Simulation summary

Compound	Symmetry	Method	Remark	E_form [eV atom⁻¹]
Ca4PbTe5	I4/mmm	r2SCAN+SOC	doubtful: it includes the strain energy of another functional's geometry	-1.61
Y2ScAlO6	R-3	DFT-LDA	doubtful: it includes the strain energy of another functional's geometry	-3.76
RbK3Br4F4	Amm2	r2SCAN meta-GGA	-	-2.02
BaAuCuZn	R3m	TM	-	-0.24
HfMoB4	Immm	rev-vdW-DF2	-	-0.74
Ca5Se4Te	I4/m	WC	doubtful: it includes the strain energy of another functional's geometry	-1.96
LaRh2In2B	P4/mmm	r2SCAN meta-GGA	-	-0.57
Zn2SnSeS3	Cm	HSE06 hybrid DFT	-	-0.69
ZrHfGe2Sb2	P4mm	rSCAN	-	-0.59
InGa4As4Sb	Cm	GGA-PBEsol	-	-0.24
W4C3	R3m	DFT-LDA	doubtful: it includes the strain energy of another functional's geometry	0.08
TaSnSSe3	P3m1	r2SCAN+rVV10	-	-0.56
AgGaO2	I-42d	HSE06 hybrid DFT	-	-1.24
InGa5P6	P3m1	DFT-LDA	doubtful: it includes the strain energy of another functional's geometry	-0.35
InAlB2P4	Pmm2	r2SCAN+SOC	-	-0.17
NaScBi2O6	R3	MACE-MPA-0 (machine-learned potential)	-	-1.92
Ce3Ni2O6	I4/mmm	HSE06 hybrid DFT	doubtful: it includes the strain energy of another functional's geometry	-2.89
InGa3As2Sb2	R3m	optB86b-vdW	doubtful: it includes the strain energy of another functional's geometry	-0.13
BaAsO3	Fm-3m	SevenNet-l3i5 (machine-learned potential)	-	-1.85
CaPtGa6	P4/mmm	r2SCAN meta-GGA	-	-0.52
In2PAs	R3m	r2SCAN meta-GGA	-	-0.38
Hf2ZrTiN4	Pmmm	GGA-PBEsol	-	-1.88
Sr4PbS5	I4/m	rev-vdW-DF2	-	-2.04
ScInGa2N4	P3m1	WC	-	-0.83